Computed values

compound & space group & method & result \\
\hline
Cu3POSe3 & Cm & r²SCAN & elastic stiffness constant C$_{11}$ 74.1 GPa; elastic stiffness constant C$_{12}$ 31.8 GPa; elastic stiffness constant C$_{13}$ 35.9 GPa; elastic stiffness constant C$_{22}$ 118 GPa; elastic stiffness constant C$_{23}$ 44.7 GPa; elastic stiffness constant C$_{33}$ 74.0 GPa \\
apatite-type NaSr$_3$GdP$_3$O$_{12}$F & - & r²SCAN & absolute value of eQV_zz/h at the strontium nucleus 34.8 MHz; highest NQR transition frequency for Sr 5.70 MHz; V$_{zz}$ at the Gd nucleus -6.41 ×10²¹ V/m²; quadrupole asymmetry parameter for gadolinium 0.00; absolute value of eQV_zz/h at the gadolinium nucleus 197 MHz; highest NQR transition frequency for Gd 98.4 MHz \\
NpUBaS$_6$ & P$\bar{3}$1c, #163 & r2SCAN+rVV10 & 5f orbital population per Np atom (occupied states) 3.9; centre of gravity of the occupied Np 5f states with respect to the top of the valence band -0.56 eV; 3p orbital population per S atom (occupied states) 4.5; centre of gravity of the occupied S 3p states with respect to the top of the valence band -1.82 eV \\
CsSrN$_9$ & C2/c, #15 & r²SCAN & energy separation between the two highest valence bands 0.00 eV \\